Simulation summary

Formula, Symmetry, System, Theory, Remark, Result
strontium orthogermanate, "Pna21, No. 33", "Cl substituting for O (Cl_O), site 4a at 0.14 0.33 0.61, in the growth that favours it most", r2SCAN with HSE06 band edges, -, "E_f(q = +1, E_F = E_VBM) -0.84 eV; E_f(q = 0, E_F = E_VBM) 3.46 eV; E_f(q = -1, E_F = E_VBM) 7.36 eV"
tricalcium tungstate, "P21/c, No. 14", "La substituting for Ca (La_Ca), site 4e at 0.23 0.06 0.74, in the growth that favours it most", r2SCAN with HSE06 band edges, further charges may be stable, "E_f(q = +1, E_F = E_VBM) -3.65 eV; E_f(q = 0, E_F = E_VBM) 0.29 eV"
Ir1 O6 Y3, "R-3, No. 148", "Ir-on-Y antisite (Ir_Y), in the growth that favours it most", r2SCAN with HSE06 band edges, -, "E_f(q = +1, E_F = E_VBM) 1.57 eV; E_f(q = 0, E_F = E_VBM) 2.68 eV; E_f(q = -1, E_F = E_VBM) 3.80 eV; E_f(q = -2, E_F = E_VBM) 5.75 eV; E_f(q = -3, E_F = E_VBM) 8.73 eV; E_f(q = -4, E_F = E_VBM) 11.01 eV"
Pt1 Ru1 Sn2 Ta2, "I-42d, No. 122", "vacant Pt site (Va_Pt), in the growth that favours it most", r2SCAN with HSE06 band edges, further charges may be stable, "E_f(q = +2, E_F = E_VBM) 3.12 eV; E_f(q = 0, E_F = E_VBM) 2.74 eV; E_f(q = -3, E_F = E_VBM) 7.21 eV; E_f(q = -4, E_F = E_VBM) 8.95 eV"
ZrSe3, P21/m, "Zr vacancy, in the growth that favours it most", r2SCAN+rVV10 with HSE06 band edges, -, "E_f(q = -1, E_F = E_VBM) 3.39 eV; E_f(q = -2, E_F = E_VBM) 4.06 eV; E_f(q = -3, E_F = E_VBM) 5.38 eV; E_f(q = -4, E_F = E_VBM) 7.13 eV"
Cd2 Na14 O9, "P-3, No. 147", "Mg substituting for Na (Mg_Na), site 6g at 0.04 0.36 0.09, in the growth that favours it most", r2SCAN with HSE06 band edges, -, "E_f(q = +1, E_F = E_VBM) -1.31 eV; E_f(q = 0, E_F = E_VBM) 1.48 eV"
Al1 Ga1 O3, "Pna21, No. 33", "Al-on-Ga antisite (Al_Ga), site 4a at 0.18 0.84 0.19, in the growth that favours it most", r2SCAN with HSE06 band edges, "Its formation energy is below zero at every Fermi level, so either the crystal takes up this defect in bulk, or a competing phase that would limit it isn't listed", "E_f(q = 0, E_F = E_VBM) -0.16 eV"
Nb2 O4 Sr1, "Pbcm, No. 57", "C substituting for O (C_O), site 8e at 0.01 0.14 0.5, in the growth that favours it most", r2SCAN with HSE06 band edges, further charges may be stable, "E_f(q = -2, E_F = E_VBM) 4.33 eV"
Ca3AsN, Pnma, "Li on Ca's site, site 8d at 0.22 0.02 0.72, in the growth that favours it most", r2SCAN with HSE06 band edges, -, "E_f(q = 0, E_F = E_VBM) 1.25 eV; E_f(q = -1, E_F = E_VBM) 1.25 eV"
ordered Mg0.25Hg0.75Se, "P-43m, No. 215", "Hg-on-Se antisite (Hg_Se), in the growth that favours it most", r2SCAN+rVV10 with HSE06 band edges, -, "E_f(q = +2, E_F = E_VBM) -0.31 eV; E_f(q = +1, E_F = E_VBM) 0.44 eV; E_f(q = 0, E_F = E_VBM) 1.21 eV"
Hf2 S6 Te1, "C2/m, No. 12", "interstitial Hf (Hf_i), in the growth that favours it most", r2SCAN+rVV10 with HSE06 band edges, further charges may be stable, "E_f(q = +4, E_F = E_VBM) -3.71 eV; E_f(q = +3, E_F = E_VBM) -2.07 eV; E_f(q = +2, E_F = E_VBM) -0.38 eV; E_f(q = +1, E_F = E_VBM) 1.35 eV; E_f(q = 0, E_F = E_VBM) 3.10 eV"
K4(H2P2O7)2·H2O, C2/c, "Sr on K's site, site 8f at 0.22 0.41 0.37, in the growth that favours it most", r2SCAN with HSE06 band edges, further charges may be stable, "E_f(q = +1, E_F = E_VBM) -2.63 eV"
rhombohedral LAO, -, "Si substituting for Al (Si_Al), in the growth that favours it most", r2SCAN with HSE06 band edges, further charges may be stable, "E_f(q = +1, E_F = E_VBM) -2.96 eV"
Ag1 Ba1 S3 Sc1, "Pnma, No. 62", "Ba-on-Sc antisite (Ba_Sc), in the growth that favours it most", r2SCAN with HSE06 band edges, further charges may be stable, "E_f(q = -1, E_F = E_VBM) 2.36 eV"
boron disulfide, "P21/c, No. 14", "H interstitial (H_i), in the growth that favours it most", r2SCAN+rVV10 with HSE06 band edges, -, "E_f(q = +1, E_F = E_VBM) 0.72 eV; E_f(q = 0, E_F = E_VBM) 1.97 eV; E_f(q = -1, E_F = E_VBM) 3.29 eV"
Au1 K1 S5, "Ibam, No. 72", "N substituting for S (N_S), site 8j at 0.07 0.16 0, in the growth that favours it most", r2SCAN with HSE06 band edges, -, "E_f(q = +1, E_F = E_VBM) 1.86 eV; E_f(q = 0, E_F = E_VBM) 2.83 eV; E_f(q = -1, E_F = E_VBM) 4.41 eV"
cubic cadmium selenide, "F-43m, No. 216", "Li substituting for Cd (Li_Cd), in the growth that favours it most", r2SCAN+rVV10 with HSE06 band edges, -, "E_f(q = +1, E_F = E_VBM) 1.26 eV; E_f(q = 0, E_F = E_VBM) 1.07 eV; E_f(q = -1, E_F = E_VBM) 1.16 eV"
bixbyite dysprosia, -, "Co interstitial (Co_i), in the growth that favours it most", r2SCAN with HSE06 band edges, -, "E_f(q = +4, E_F = E_VBM) -4.32 eV; E_f(q = +3, E_F = E_VBM) -4.19 eV; E_f(q = +2, E_F = E_VBM) -2.96 eV; E_f(q = +1, E_F = E_VBM) -0.18 eV; E_f(q = 0, E_F = E_VBM) 4.02 eV; E_f(q = -1, E_F = E_VBM) 8.58 eV"
double perovskite calcium magnesium tungstate, -, "H interstitial (H_i), in the growth that favours it most", r2SCAN with HSE06 band edges, further charges may be stable, "E_f(q = +1, E_F = E_VBM) -2.00 eV; E_f(q = 0, E_F = E_VBM) 1.81 eV; E_f(q = -1, E_F = E_VBM) 6.88 eV"
As1 Sr1, "P-62m, No. 189", "Te substituting for As (Te_As), site 4h at 1/3 2/3 0.21, in the growth that favours it most", r2SCAN+rVV10 with HSE06 band edges, -, "E_f(q = +1, E_F = E_VBM) 1.11 eV; E_f(q = -1, E_F = E_VBM) 1.42 eV"
La2Si2O7, C2/m, "As on Si's site, in the growth that favours it most", r2SCAN with HSE06 band edges, -, "E_f(q = +1, E_F = E_VBM) -2.04 eV; E_f(q = 0, E_F = E_VBM) 1.82 eV; E_f(q = -1, E_F = E_VBM) 4.84 eV; E_f(q = -2, E_F = E_VBM) 10.66 eV; E_f(q = -3, E_F = E_VBM) 15.47 eV"
Mg3HgSe4, P-43m, "F on Se's site, in the growth that favours it most", r2SCAN+rVV10 with HSE06 band edges, -, "E_f(q = +1, E_F = E_VBM) 0.22 eV; E_f(q = 0, E_F = E_VBM) 2.37 eV; E_f(q = -1, E_F = E_VBM) 3.73 eV"
HgZn3Te4, Pmn21, "Te on Hg's site, in the growth that favours it most", r2SCAN+rVV10 with HSE06 band edges, further charges may be stable, "E_f(q = +2, E_F = E_VBM) 1.23 eV; E_f(q = +1, E_F = E_VBM) 1.25 eV; E_f(q = 0, E_F = E_VBM) 1.48 eV; E_f(q = -1, E_F = E_VBM) 2.70 eV; E_f(q = -2, E_F = E_VBM) 3.81 eV"
CoP2, P21/c, "Se on P's site, site 4e at 0.34 0.63 0.13, in the growth that favours it most", r2SCAN with HSE06 band edges, -, "E_f(q = +1, E_F = E_VBM) -0.21 eV; E_f(q = 0, E_F = E_VBM) 0.54 eV"